First-principles data

r²SCAN gives monoclinic Al3Ta2Y4C3 (space group C2/c, no. 15) a ρλ product along the least favorable axis of 85.5 ×10⁻¹⁶ Ω m².
r²SCAN gives tetragonal In5NiLa (space group P4/mmm, no. 123) a ρλ product along the least favorable axis of 17.6 ×10⁻¹⁶ Ω m².
r²SCAN gives tetragonal In4AuRh5 (space group P4/mmm, no. 123) a ρλ product along the least favorable axis of 28.9 ×10⁻¹⁶ Ω m².
r2SCAN+rVV10 predicts that monoclinic Bi3PdSr3 (space group C2/m, no. 12) has a ρλ product along the least favorable axis of 84.3 ×10⁻¹⁶ Ω m².
r2SCAN+rVV10 predicts that AgIn4SbSe8 (space group R3m) has a ρλ product along the least favorable axis of 308 ×10⁻¹⁶ Ω m².
r²SCAN predicts that orthorhombic AgCaBa (space group Pmm2, no. 25) has a ρλ product along the least favorable axis of 34.5 ×10⁻¹⁶ Ω m² and a charge-current spin polarization Pj of 1 %.
r²SCAN predicts that tetragonal YLaS2 (space group P4/mmm, no. 123) has a ρλ product along the least favorable axis of 11.2 ×10⁻¹⁶ Ω m².
r²SCAN gives orthorhombic ZnRuNiZr (space group Pmmm, no. 47) a ρλ product along the least favorable axis of 37.5 ×10⁻¹⁶ Ω m².
r²SCAN predicts that orthorhombic GaCa2N (space group Cmcm, no. 63) has a ρλ product along the least favorable axis of 119 ×10⁻¹⁶ Ω m².
r2SCAN+rVV10 gives monoclinic Cr2MnK2Te6 (space group C2/m, no. 12) a ρλ product along the least favorable axis of 364 ×10⁻¹⁶ Ω m² and a charge-current spin polarization Pj of 99 %.
r²SCAN gives Ca2Cu2Sn (space group C2/c) a ρλ product along the least favorable axis of 65.3 ×10⁻¹⁶ Ω m².
r²SCAN predicts that Ca2MgAg (space group Amm2) has a ρλ product along the least favorable axis of 16.1 ×10⁻¹⁶ Ω m².
r²SCAN gives monoclinic SnPd8Sb2 (space group Cm, no. 8) a ρλ product along the least favorable axis of 24.5 ×10⁻¹⁶ Ω m².
r2SCAN+rVV10 gives monoclinic La4GeSbS2 (space group P2/m, no. 10) a ρλ product along the least favorable axis of 32.2 ×10⁻¹⁶ Ω m².
r²SCAN gives monoclinic La6N5S (space group C2/m, no. 12) a ρλ product along the least favorable axis of 38.1 ×10⁻¹⁶ Ω m².
r²SCAN predicts that PdVS2 (space group R3m) has a ρλ product along the least favorable axis of 22.6 ×10⁻¹⁶ Ω m².
r²SCAN gives Sc3Pt2Sn3 (space group P-62m) a ρλ product along the least favorable axis of 22.4 ×10⁻¹⁶ Ω m².
r2SCAN+rVV10 predicts that rhombohedral Sn4SbP2 (space group R-3m, no. 166) has a ρλ product along the least favorable axis of 33.9 ×10⁻¹⁶ Ω m².
r²SCAN predicts that Ti2GeSi (space group P21/m) has a ρλ product along the least favorable axis of 41.8 ×10⁻¹⁶ Ω m².
r²SCAN gives orthorhombic Ga3ZnSr4 (space group Imm2, no. 44) a ρλ product along the least favorable axis of 41.9 ×10⁻¹⁶ Ω m².
r²SCAN gives Ca2Au3 (space group Cmcm) a ρλ product along the least favorable axis of 21.8 ×10⁻¹⁶ Ω m².
r²SCAN predicts that tetragonal Pt6MnTi (space group P4/mmm, no. 123) has a ρλ product along the least favorable axis of 13.0 ×10⁻¹⁶ Ω m² and a charge-current spin polarization Pj of 4 %.
r²SCAN predicts that ScZrNi (space group Cm) has a ρλ product along the least favorable axis of 48.9 ×10⁻¹⁶ Ω m² and a charge-current spin polarization Pj of 8 %.
r²SCAN predicts that orthorhombic Ga6Cr2Zr3 (space group Pmmn, no. 59) has a ρλ product along the least favorable axis of 37.9 ×10⁻¹⁶ Ω m².